DFT results

compound, system, theory, computed energy band gap [eV]
RuTi, "(110) surface slab, ≈9 Å thick, Ti → Fe substitution at the outermost Ti sites", r²SCAN+rVV10, 0.00